Simulation summary

[r2SCAN] In₂Ta₃Se₆ (R32): theoretical electronic band gap = 0.00 eV
[r2SCAN] Hf₄AlC₂ (Cmcm): Vzz(Al) = 1.37 ×10²¹ V/m², (Vxx − Vyy)/Vzz at the Al site = 0.16, Al quadrupolar coupling magnitude = 4.84 MHz, highest pure quadrupole resonance frequency of aluminum = 1.45 MHz, Vzz(C) = -0.39 ×10²¹ V/m², (Vxx − Vyy)/Vzz at the C site = 0.94
[r2SCAN] K₆BaO₄ (P6₃mc): energy separation ΔE to the next valence band = 0.00 eV
[HSE06] KTlNiCl₆ (P-31c): max. abs. magnetic moment per Ni atom (within atomic spheres) = 1.70 μB
[r2SCAN] Ca₂ScHfAs₄ (P2/m): CIELAB lightness = 68, redness (a*) = -5, CIELAB b* = 9, C* = 11
[r2SCAN] CaAuIn₃ (I4mm): Vzz(Ca) = 1.95 ×10²¹ V/m², (Vxx − Vyy)/Vzz at the Ca site = 0.00, Ca quadrupolar coupling magnitude = 1.92 MHz, highest pure quadrupole resonance frequency of calcium = 0.412 MHz
[r2SCAN] La₂Ni₉Ge (Cmmm): density of states at the Fermi level = 0.68 per eV per atom
[r2SCAN+rVV10] In₅Ga₂Bi₄ (P-1): elastic stiffness constant C45 = 0.2 GPa, elastic stiffness constant C46 = -0.2 GPa, elastic stiffness constant C56 = -1.2 GPa
[r2SCAN] Mg₂Ni₃Sn (R-3m): n(Ni 3d) per atom summed over filled states = 9.0, occupied Ni 3d band center relative to the Fermi level = -1.65 eV, n(Sn 5s) per atom summed over filled states = 1.5, occupied Sn 5s band center relative to the Fermi level = -8.61 eV, n(Sn 5p) per atom summed over filled states = 3.5, occupied Sn 5p band center relative to the Fermi level = -4.03 eV
[r2SCAN+rVV10] Ba₃As₂ (P-3m1): modulus of rigidity (G) = 15.3 GPa, elastic modulus = 39.8 GPa, Poisson ratio (ν) = 0.30, ρ_calc = 4.98 g/cc, bulk modulus = 33.1 GPa, universal anisotropic index = 0.82; vs measured: Ba3As2 (phase not stated): density 4.1 g/cm³ (288 K)
[r2SCAN+rVV10] Ga₂GePo (I-42d): ε′(633 nm) = 11, imaginary permittivity ε″ at 633 nm = 16
[r2SCAN] Pd₉Ga₂Te (P4/mmm): free-carrier plasma frequency = 2.55 eV, √⟨v_F²⟩ = 2.41 ×10⁵ m/s, product of electrical resistivity ρ and carrier mean free path λ = 21.0 ×10⁻¹⁶ Ω m², minimum plasma frequency = 2.42 eV, maximum plasma frequency = 2.61 eV, product of bulk resistivity and mean free path (ρ0λ) along the optimal axis = 20.1 ×10⁻¹⁶ Ω m²